Computed values

Co1 S4 Ti2(001) slab (No. 12), film thickness 10.2 Å / r2SCAN+rVV10 / average DOS within approximately ±0.2 eV of the Fermi level: 0.536 states/eV per atom
B1 N1 Ti2(001) slab (No. 63), film thickness 9.0 Å / r2SCAN / average DOS within approximately ±0.2 eV of the Fermi level: 0.418 states/eV per atom
C1 Nb1 V2 (No. 63) / HSE06 / average DOS within approximately ±0.2 eV of the Fermi level: 0.304 states/eV per atom
Al1 Fe2 Mo1(110) slab (No. 225), film thickness 8.2 Å / LDA (remark: not the ground state) / average DOS within approximately ±0.2 eV of the Fermi level: 0.925 states/eV per atom / largest atomic spin magnetic moment: 0.000 Bohr magnetons
P1 Pd1 Sr1(11-20) slab (No. 194), film thickness 10.2 Å / HSE06 / average DOS within approximately ±0.2 eV of the Fermi level: 0.543 states/eV per atom
Cu1 Ni1 Rh1 Zn1 (No. 216) / PBEsol+SOC / average DOS within approximately ±0.2 eV of the Fermi level: 1.359 states/eV per atom
Cu1 Hf1 Pd1(110) slab (No. 107), film thickness 7.1 Å / r2SCAN+SOC / average DOS within approximately ±0.2 eV of the Fermi level: 0.629 states/eV per atom
Ca2 Mg1 Ni2(100) slab (No. 71), film thickness 12.4 Å / HSE06 / average DOS within approximately ±0.2 eV of the Fermi level: 0.403 states/eV per atom
Au4 Hf1 V1(110) slab (No. 123), film thickness 7.4 Å / PBEsol / average DOS within approximately ±0.2 eV of the Fermi level: 0.765 states/eV per atom / spin polarization around the Fermi energy: 21.78 % / largest atomic spin magnetic moment: 2.058 Bohr magnetons
Au1 In2 Ni1 Pd1(11-20) slab (No. 156), film thickness 6.5 Å / r2SCAN / average DOS within approximately ±0.2 eV of the Fermi level: 0.505 states/eV per atom
Al1 Ni4 (No. 87) / rVV10 / average DOS within approximately ±0.2 eV of the Fermi level: 1.364 states/eV per atom
B1 Co1 Ni2(110) slab (No. 63), film thickness 5.2 Å / r2SCAN / average DOS within approximately ±0.2 eV of the Fermi level: 0.750 states/eV per atom / spin polarization around the Fermi energy: -33.79 % / largest atomic spin magnetic moment: 1.914 Bohr magnetons
In1 Mg1 Pt1, (110)-oriented film, ca. 11 Å thick, outermost indium exchanged for cadmium / HSE06 / average DOS within approximately ±0.2 eV of the Fermi level: 0.379 states/eV per atom
Cu1 Mg1 Pd1 Zr1(110) slab (No. 216), film thickness 13.6 Å / mBEEF / average DOS within approximately ±0.2 eV of the Fermi level: 0.720 states/eV per atom
ordered TiTa<sub>0.5</sub>Nb<sub>1.5</sub>(010) slab (No. 2), film thickness 5.3 Å / SOGGA / average DOS within approximately ±0.2 eV of the Fermi level: 1.803 states/eV per atom
Ge1 Ni1 Sc1(010) slab (No. 62), film thickness 4.0 Å / LDA / average DOS within approximately ±0.2 eV of the Fermi level: 0.485 states/eV per atom